1. Co₂V₂Se₃S₃ (space group #6), superlattice with 1/1 periodicity: DFT-PBEsol electronic DOS in a window of about ±0.4 eV centered on the Fermi energy 0.572 states/eV per atom
2. MoW (space group #129), superlattice with 2/2 periodicity: DFT (LDA) electronic DOS in a window of about ±0.4 eV centered on the Fermi energy 0.603 states/eV per atom
3. Ta₄VWMn₂ (space group #123), superlattice with 2/2 periodicity: DFT-PBEsol electronic DOS in a window of about ±0.4 eV centered on the Fermi energy 0.745 states/eV per atom
4. LaAgPb (space group #186): HISS electronic DOS in a window of about ±0.4 eV centered on the Fermi energy 0.154 states/eV per atom
5. Zr₂TaBi (space group #123): DFT-r2SCAN electronic DOS in a window of about ±0.4 eV centered on the Fermi energy 0.642 states/eV per atom
6. InSn (space group #164), superlattice with 4/4 periodicity: DFT-PBEsol electronic DOS in a window of about ±0.4 eV centered on the Fermi energy 0.522 states/eV per atom
7. Ti₄WRu₃ (space group #123): DFT-PBEsol electronic DOS in a window of about ±0.4 eV centered on the Fermi energy 0.539 states/eV per atom, Voigt–Reuss–Hill shear modulus 101.7 GPa, Hill Young's modulus EH 265.3 GPa, second-order elastic constant C11 388.2 GPa, second-order elastic constant C12 156.8 GPa, second-order elastic constant C13 139.1 GPa
8. Ta₄FeCo (space group #97): DFT-r2SCAN electronic DOS in a window of about ±0.4 eV centered on the Fermi energy 0.977 states/eV per atom